crystal	space group	case	functional	remark	result
Si–O bond cleavage in Si(OH)3-OSiH3 (a cluster model of SiO2) by NH3 in aqueous solution	-	associative pathway, 3 additional explicit waters, etchant concentration 1 mol/L	ωB97M-V/SMD//B3LYP-D4	this method missed its lab check; the change with temperature is unreliable	activation free energy at 80 °C (largest rise from the reactants or any earlier minimum) 127.2 kJ mol⁻¹; log10 of the reaction rate per bond in 1/s from the Eyring equation at 80 °C with 1 M etchant -6.0
substitutional Ti on the Al site at the Σ3 (111)[1-10] symmetric tilt grain boundary of CsCl-type RhAl	-	1 solute atom per 0.61 nm²	DFT (r2SCAN)	not checked against measurements; the fracture surfaces are metastable	Rice-Wang ΔW_sep per solute, most favorable free-surface site on either side of the fracture (< 0 embrittling) -0.53 eV; solute-induced change in work of separation, with the solute at its most stable site on either fracture surface -0.14 J/m2; surface binding energy of the solute with respect to a substitutional site in bulk RhAl, most stable site on either fracture surface, negative for binding -0.71 eV
elementary step HCO* + * → CO* + H* on Al3Ta(110) with Al termination	-	-	RPBE//rev-vdW-DF2	not checked against measurements	reaction energy for separately adsorbed reactants and products 0.12 eV
osmium monosilicide	Pm-3m, #221	0.2 at% Os above stoichiometry	RPBE + transition-state theory with r2SCAN vibrations	the same calculation in r2SCAN missed its lab check on diffusion in compounds; a lower path may exist	diffusion activation energy Q at 300 °C for net transport of entire formula units (not tracer diffusion) 3.13 eV; log10 of the mass-transport (not tracer) diffusion coefficient of whole formula units in cm²/s at 100 °C -47.8; log10 of the mass-transport (not tracer) diffusion coefficient of whole formula units in cm²/s at 300 °C -33.0; log10 of the mass-transport (not tracer) diffusion coefficient of whole formula units in cm²/s at 400 °C -28.9
amorphous mixed oxide of indium, gallium and zinc in the atomic proportions 3:1:1	-	O atom (bonded to 2 In, 1 Ga and 1 Zn; 3.94 Å from the defect) at an O vacancy holding one H (charge +1; as H on metal; the missing O was bonded to 3 In; nearest metals In at 2.1 Å, In at 2.1 Å, In at 2.1 Å, Ga at 3.5 Å and In at 3.8 Å)	DFT (r2SCAN)	not checked against measurements; a learned potential made the glass; without the cell's charged background, about 0.2 eV higher per unit of positive charge; with the core hole its sign may differ	initial-state ΔBE(O 1s) vs. the O mean in the defect-free film 0.42 eV; O 1s binding energy shift without final-state effects, relative to the same atom in the absence of the defect -0.04 eV
unsaturated bond on a C atom bonded to three Si atoms, close to the interface of Al2O3 on 4H-SiC(0001)	-	1.0 Å into the 4H-SiC from interface 2, the C face, (000-1), of 4H-SiC against Al2O3, total charge 0, reaction: among the atoms of C• + H2, a step that breaks C-H and Al-H and forms C-H, Al-H and Al-H	LC-ωPBE	one path at one site in one model; a more direct path may be much lower; the dangling bond's spin starts on another atom; an end point may not be fully relaxed; more than one step, with one saddle converged; the same calculation in HSE06 missed its lab check	Ea,rev 0.72 eV
ZrO2:Sc (Pca2₁, 6.25% cation-site substitution, 1.56% of O sites vacant for charge balance)	-	Zr30Sc2O63 SQS (one configuration), (111) film strained biaxially by 0%, collective polarization reversal with role reversal of polar and spacer layers	DFT (r2SCAN)	not checked against measurements	polarisation switching barrier 35.1 meV per formula unit; energy difference between the reversed and initial states at fixed dopant positions 12.4 meV per formula unit; half the switched polarization along c 47.6 μC/cm2
NiAl	Pm-3m	step along [011] on the Al-ended (100) surface, unreconstructed, one layer high, from the vicinal (2 -1 1) surface with terraces 4.0 Å wide, second lowest-energy edge termination in PBEsol at midway chemical potentials, whose least coordinated atom is Ni with 8 neighbours, with 1 fewer Al atom per period than the crystal and its terraces would have	r2SCAN+rVV10 on rescaled PBEsol geometries	this method missed its lab check	step-edge formation energy per repeat (Δμ at the centre of the window between the elemental limits) 606 meV; step energy per unit length at chemical potentials midway between the pure-element limits 150.1 meV/Å; step formation energy per period in the Ni-rich limit (μ_Ni of pure Ni) -82 meV; step formation energy per period in the Al-rich limit (μ_Al of pure Al) 1295 meV
scandium trialuminide	Pm-3m, #221	point defect Al_i	r2SCAN + dilute-defect thermodynamics	not checked against measurements	low-temperature effective formation energy at exact stoichiometry 3.18 eV
amorphous SiO2 on an amorphous InGaZnO4 substrate	-	O atom (bonded to 1 H at 0.97 Å, 1 Si at 1.65 Å and 1 In at 2.30 Å; bonded to the added H; 1.0 Å into the amorphous SiO2 from the interface) at interstitial H (charge +1; 1.8 Å into the amorphous SiO2 from the interface) in a stack	hybrid DFT (HSE06)	one small model of the interface; includes a wider rearrangement of the stack	ground-state O partial charge from intrinsic atomic orbitals -0.78 e
clean Mo(110)	-	reaction Mo(NtBu)2(NMe2)2 → Mo(NtBu)2(NMe2)* + NMe2* (Mo(NtBu)2(NMe2)2 = bis(tert-butylimido)bis(dimethylamido)molybdenum) at a full inhibitor layer of ethanol (bound by EtOH → C2H5O* + ½ H2; 5.9 per nm²), 1.54 nm² of surface per supercell	rev-vdW-DF2//r2SCAN+rVV10	not checked against measurements; an unconfirmed saddle; its electronic state is in doubt; the inhibitors move aside, over an unknown barrier	transition-state energy referenced to the reactants at infinite separation 2.69 eV; activation barrier from the adsorbed state 3.34 eV; ΔETS = ETS(with inhibitor) − ETS(without inhibitor), best site on each surface 6.71 eV
plasma-free ALD of Ru metal on Ru(0001) with [RuCl2(CO)3]2 and HCHO	-	doses: 10 Pa for 2 s then 100 Pa for 10 s, with 5 s purges	a mean-field microkinetic model on optB88-vdW//rev-vdW-DF2 (worse than guessing on published processes)	this model missed its lab check; the model has no sink for the precursor's carbon, so any that stays limits growth; no sign that the precursor is stable	ALD process window, max. temperature (50–400 °C scanned) 325 °C
amorphous indium-gallium oxide (3:1 In:Ga)	-	In atom (bonded to 6 O; 2.87 Å from the defect) at interstitial H (charge -1; as H on metal; nearest metals In at 1.8 Å, In at 2.0 Å, Ga at 2.4 Å, In at 2.9 Å and In at 3.5 Å)	HSE06 on r2SCAN geometries	such values missed their lab check, which had only other elements; a learned potential made the glass; usually not the lowest form at this charge; includes a lasting rearrangement of the glass	QCC C_Q for In-115 -128 MHz
A-type lanthanum sesquioxide	-	point defect Al_La, charge +1, spin 1/2, about Cs symmetry, nucleus: La with 7 O at 2.35 to 2.74 Å, 2.74 Å from the atom with the most spin, mean of 2 alike	PBEsol on HSE06 geometries	the isotropic part lacks core polarization	A_iso(¹³⁹La) -13.0 MHz; axial component T of the ¹³⁹La A-tensor (A∥ = a_iso + 2T) -0.83 MHz
moly disilicide	-	ledge along [1-11] on the (110)-oriented surface, C11b structure, unreconstructed, one layer high, from the vicinal (3 2 -1) surface with terraces 9.8 Å wide, second lowest-energy edge termination in PBEsol at midway chemical potentials, whose least coordinated atom is Si with 5 neighbours, with 1 more Si atom per period than the crystal and its terraces would have	LDA on rescaled PBEsol geometries	such dipoles came out smaller than the few measured ones	step-induced dipole moment μ per edge repeat (μ > 0 lowers the work function) -0.542 D
reactant complex for gas-phase abstraction from WOF4 by CH3 to give WOF3 and CH3F	-	spin doublet	PW6B95-D3(BJ)//ωB97X-D3(BJ)	not checked against measurements; strong spin-orbit coupling is left out	enthalpy relative to the separated reactants at 298 K -28.1 kJ mol⁻¹
wurtzite AlN	P63mc	O on N's site next to a vacancy of N, charge +1, spin 1/2, about Cs symmetry, nucleus: Al with 3 N at 1.87 to 1.90 Å, 3.1 Å from the atom with the most spin, mean of 2 alike	DD-PBE0 on HSE06 geometries	-	aluminum-27 nuclear quadrupole coupling eQV_zz/h 9.49 MHz; atomic spin population (Voronoi partitioning) 0.143 electrons
low-density non-crystalline InGaZnO4 (mass density 5.53 g/cm³)	-	O atom (bonded to 3 Ga at 1.89 to 1.92 Å), defect-free, melt-quenched sample 4	HSE06 on r2SCAN geometries	such values missed their lab check; a learned potential made the glass	¹⁷O quadrupole coupling C_Q (eQV_zz/h) 5.55 MHz
H transfer from adsorbed CHCHCHCHC to the Ni/Si-terminated NiSi(010) surface (unit cell with b < a < c) to give CCHCHCHC* and H*	-	-	rev-vdW-DF2	this method missed its lab check; the surface itself rearranges	Ea from the adsorbed reactant 1.36 eV
monolayer MoS2 with 11.5 × 10¹⁴ cm⁻² of adsorbed chlorine	-	periodic surface cell, 1.40 nm² in area	r2SCAN+rVV10	a rebuilt layer, which a real surface needn't reach	mean Bader charge before modification of surface S bonded to 1 Cl of the added atoms -0.66 e; post-modification mean Bader charge of surface S bound to 1 added Cl -0.24 e; avg. S-Mo back bond length, surface before modification, intact bonds, surface S with 1 added Cl 2.403 angstrom; average length of the unbroken S–Mo back bonds after surface modification, for surface S atoms with 1 added Cl attached 2.387 angstrom
4H-SiC	P63mc	B on C's site next to B on C's site, 4H polytype, charge +1, spin 1/2, on the quasi-cubic site of C and the quasi-cubic site of C, about C1 symmetry, nucleus: C with 4 Si at 1.88 to 1.90 Å, 2.97 Å from the atom with the most spin	r2SCAN on HSE06 geometries	probably depends on the cell's size; in a test radical the isotropic part was over 25% off the all-electron value	isotropic ¹³C hyperfine coupling constant 24.9 MHz; dipolar ¹³C hyperfine coupling constant T (A∥ = a_iso + 2T) 11.0 MHz
gaseous MoO3	-	name: molybdenum trioxide	ωB97M-V without VV10//ωB97X-D3(BJ)	not checked against measurements	electronic contribution to the mean static polarizability 6.45 Å^3
NaCl-type MgO with 2 Be substituted for Mg per 16 formula units	-	coherent (001) epilayer on NbN, single SQS cell with P1 symmetry	DFT (LDA)	not checked against measurements	strain energy E_strain relative to the zero-stress cell 71.5 meV per formula unit; average in-plane normal stress (positive in tension) 10.3 GPa; applied in-plane strain ε∥ (biaxial, tensile > 0) 5.32 %
In2O3 with an amorphous structure	-	O atom (bonded to 4 In; 3.14 Å from the defect) at interstitial H (charge +1; as a hydroxyl; nearest metals In at 2.5 Å, In at 2.6 Å, In at 2.9 Å, In at 3.1 Å and In at 3.3 Å)	DFT (r2SCAN)	not checked against measurements; a learned potential made the glass; the structure isn't a minimum in HSE06; without the cell's charged background, about 0.2 eV higher per unit of positive charge; with the core hole its sign may differ	initial-state ΔBE(O 1s) vs. the O mean in the defect-free film -0.18 eV; O 1s binding energy shift without final-state effects, relative to the same atom in the absence of the defect 0.03 eV
HfO2:Sr (Pca2₁, 6.25% cation-site substitution, 3.12% of O sites vacant for charge balance)	-	zero external stress, random alloy modelled by one Hf30Sr2O62 SQS	hybrid DFT (HSE06)	not checked against measurements	a-axis length 5.272 angstrom; lattice constant b 5.042 angstrom; lattice constant c 5.113 angstrom
amorphous SiO2 containing one OH for every six silicon atoms (simulated as Si36O75H6)	-	one triplet O2 molecule, at rest in the lowest-energy site of one cell, centered 3 Å from the nearest atom of the pristine glass, shortest O–O contact 2.97 Å	r2SCAN+rVV10	the glass is a bond-switching model; the search can miss sites where the gas takes an electron or reacts	guest harm. vib. freq. (highest, glass fixed) 1630 cm-1; 2nd highest harmonic eigenfrequency of the guest with the glass immobilised 120 cm-1; 3rd highest harmonic normal-mode frequency of the gas species with the glass network fixed 110 cm-1; 4th highest harmonic frequency from the guest-only partial Hessian 70 cm-1; 5th highest harmonic frequency from the guest-only partial Hessian 60 cm-1; 6th highest harmonic frequency from the guest-only partial Hessian 50 cm-1
N2 on the Si-terminated (111) surface of CoSi2	-	-	detailed balance with unit sticking on rev-vdW-DF2	this method missed its lab check on binding energies	lg(k_des/s⁻¹) at T = 200 °C 12.3; lg(k_des/s⁻¹) at T = 300 °C 12.4; lg(k_des/s⁻¹) at T = 400 °C 12.3
L12 Pt3Zr	Pm-3m, #221	structure optimized with r2SCAN	r2SCAN+SOC	-	average carrier speed at the Fermi level 6.62 ×10⁵ m/s
isolated neutral Li–Ir atom pair	-	most stable electronic state found within the spin-unrestricted approach	scalar-relativistic r2SCAN	-	S² expectation value at an internuclear distance of 0.9 Å 0.00; S² expectation value at an internuclear distance of 1 Å 0.00; S² expectation value at an internuclear distance of 1.1 Å 0.00; S² expectation value at an internuclear distance of 1.2 Å 0.00; S² expectation value at an internuclear distance of 1.3 Å 2.03; S² expectation value at an internuclear distance of 1.4 Å 2.03
amorphous mixed oxide of indium, gallium and zinc in the atomic proportions 1:4:1	-	Ga atom (bonded to 4 O; 2.87 Å from the defect) at interstitial H (charge -1; as H on metal; nearest metals Ga at 1.6 Å, Ga at 2.5 Å, In at 2.7 Å, Ga at 2.9 Å and Ga at 3.4 Å)	HSE06 on r2SCAN geometries	such values missed their lab check; a learned potential made the glass; usually not the lowest form at this charge	quadrupole interaction constant C_Q of the ⁷¹Ga nucleus -15.5 MHz
Ag on Nb's site in amorphous NbN	-	mean over sites	DFT (r2SCAN)	not checked against measurements; a learned potential made the glass; some hops differ from the host atom's; sites were chosen for an easy hop of the host's atom	defect-pair binding energy with a neighbouring V_Nb (positive: attractive, negative: repulsive) 0.42 eV
amorphous RuO2 film on Ru(0001) bearing 3.8 OH/nm² (model of the native oxide on Ru)	-	reaction Ru(EtCp)2 → C14H17Ru* + H* (by C-H scission; Ru(EtCp)2 = bis(ethylcyclopentadienyl)ruthenium) at a full inhibitor layer of (dimethylamino)trimethylsilane (bound by SiMe3(NMe2) + H* → SiC3H9* + C2H7N; 2.5 per nm²), 1.57 nm² slab cell, gas phase at 10 Pa	transition-state theory on rev-vdW-DF2//r2SCAN+rVV10	not checked against measurements; from a constrained structure, not a true saddle; its electronic state is in doubt; one patch of a glass that a learned potential made; with estimated vibrations	activation energy for reaction out of the adsorbed state from the Arrhenius equation at 250 °C 2.72 eV; base-10 logarithm of the unimolecular rate constant from the adsorbed state in s⁻¹ at 250 °C -13.6; log10 of the forward rate per site in s⁻¹ at 250 °C, ignoring the reverse reaction -22.7